{"compound": "ordered Ba0.5Sr0.5C2", "space_group": "C2/m, #12", "system": "superlattice, 2/2 stacking", "method": "HSE06", "avg. distance from Sr to its 9 NNs [Å]": 2.946, "avg. distance from Ba to its 9 NNs [Å]": 3.065}